{"formula": "PtF6 + In(CH3)3 → Pt(CH3)F5 + In(CH3)2F (gas-phase ligand exchange)", "xc": "ωB97X-D3(BJ)", "remark": "a species has a lower, rearranged form; a species is a high-lying triplet, not what would really form", "Pt–C internuclear separation for the new bond in the first-listed product [Å]": 2.07, "Mayer bond order (MBO) of the newly formed Pt–C bond in the first product": 0.87, "Hirshfeld atomic charge of platinum in product 1 [e]": 0.90}
{"formula": "low-cristobalite SiO2(101) (NH2 coverage: 4.9 nm⁻²)", "case": "band of the Si-N stretch of NH bonded to Hf and Si (mixed with the motion of the slab's own bonds; one mode per cell) at the reacting site after the step N-H* + HfCl4 → N-HfCl3* + HCl, in-plane cell area of 1.6 nm²", "xc": "r2SCAN+rVV10", "remark": "not checked against measurements; one of several forms of this termination; the product may have lower forms", "integrated IR absorption intensity per cell, polarised along the surface normal [km/mol]": 200}
{"formula": "Ti2N (dititanium nitride)", "sg": "P42/mnm", "case": "point defect Ga_N", "xc": "PBEsol on r2SCAN geometries", "remark": "not checked against measurements", "dissolution energy of Ga with bulk Ga and N2 as reference states [eV]": 6.96}
{"formula": "a Ge vacancy near the interface of Al2O3 on Ge(001)", "case": "0.6 Å into the Ge from interface 1, the upper (001) face of Ge against Al2O3, at a site bonded to 2 Ge + 2 O", "xc": "DFT-HSE06", "remark": "one site in one model; one charge is only metastable; the defect moves or rebonds away from this site; includes a wider rearrangement of the stack; its rebonding leaves an atom further out short of a bond; not converged with the cell's size; this method missed its lab check", "thermodynamic charge-state transition energy (-2/-3) from the top of the germanium valence band [eV]": 0.83, "CTL (-2/-3) depth below the Ge CBM [eV]": -0.17, "-2/-3 CTL referenced to the VBM of amorphous Al2O3 [eV]": 3.11, "E_CBM(a-Al2O3) − ε(-2/-3) [eV]": 2.33}